{"compound": "ZnSc2SeS3", "space_group": "Cm", "method": "DFT (LDA)", "hole eff. mass (directional harmonic avg.) [m_0]": 1.529}
{"compound": "Sr2H3Br", "space_group": "P-3m1", "method": "hybrid DFT (HSE06)", "bulk modulus B_0 [GPa]": 36}
{"compound": "In4BSb5", "space_group": "Imm2", "system": "-0.5% biaxial strain parallel to (001)", "method": "r2SCAN+D4+SOC", "average DOS within approximately ±0.2 eV of the Fermi level [states/eV per atom]": 0.039, "strain-induced change in total energy [meV per atom]": 0.372, "mean in-plane stress σ_∥ (positive = tensile) [GPa]": -0.382}
{"compound": "orthorhombic lanthanum tantalate", "system": "ε_biax = -3.6% in the (010) plane, all other strains zero", "method": "DFT (PBEsol)", "strain-induced change in total energy [meV per atom]": 55.23, "mean in-plane stress σ_∥ (positive = tensile) [GPa]": -19.85}
{"compound": "Mo3N2", "space_group": "R-3c", "method": "DFT (PBEsol)", "average DOS within approximately ±0.2 eV of the Fermi level [states/eV per atom]": 0.553, "G_VRH [GPa]": 158.9, "Hill Young's modulus E_H [GPa]": 412.4, "elastic stiffness coefficient c11 [GPa]": 561.5, "elastic stiffness coefficient c12 [GPa]": 204.0, "elastic stiffness coefficient c13 [GPa]": 249.0}
{"compound": "CaIn2Te4", "space_group": "I4/m", "method": "DFT (PBEsol)", "computed min. direct gap [eV]": 1.409}
{"compound": "Zn3Al", "space_group": "C2/m", "method": "r2SCAN+D4", "average DOS within approximately ±0.2 eV of the Fermi level [states/eV per atom]": 0.264, "average v_F [10⁵ m/s]": 14.05}
{"compound": "NiO2 (nickel dioxide)", "space_group": "P63mc", "method": "HSE06+D3", "computed energy gap [eV]": 2.66}
{"compound": "WVN", "space_group": "P2/m", "method": "DFT (PBEsol)", "polycrystalline P-wave velocity [km/s]": 6.090, "aggregate shear-wave velocity V_S [km/s]": 2.996, "Θ_D (elastic) [K]": 450.3}
{"compound": "SnSi5", "space_group": "I-4m2", "system": "+2.4% uniaxial strain along [110]", "method": "hybrid DFT (HSE06)", "computed min. direct gap [eV]": 0.816}
{"compound": "Cu2GeS3 (copper germanium sulfide)", "space_group": "Imm2", "method": "DFT (r2SCAN)", "remark": "without LO-TO splitting", "ω_max(Γ) [1/cm]": 397}
{"compound": "CaMg2PAs", "space_group": "P3m1", "method": "GW (G0W0 from HSE06)", "computed energy gap [eV]": 2.46}
{"compound": "BeZn3STe3", "space_group": "R3m", "method": "DFT (PBEsol)", "remark": "doubtful", "average high-frequency dielectric constant": 8.123, "zero-frequency electronic refractive index (directional average)": 2.850}
{"compound": "Ga2B2As3Sb", "space_group": "Cm", "method": "DFT (r2SCAN)", "ρ [g/cm^3]": 5.513, "mean nearest-neighbour (NN) spacing [Å]": 2.209, "lattice constant a [Å]": 12.52, "b lattice parameter [Å]": 3.738, "cell parameter along the c axis [Å]": 6.629, "conventional-cell β [deg]": 99.64}
{"compound": "YAgSe2", "space_group": "P2/m", "system": "keeping the YAgS2 lattice", "method": "hybrid DFT (HSE06)", "computed energy gap [eV]": 1.59}
{"compound": "Ta4C2PS", "space_group": "P-6m2", "method": "DFT (PBEsol)", "electron-phonon resistivity at 300 K [μΩ·cm]": 33.5}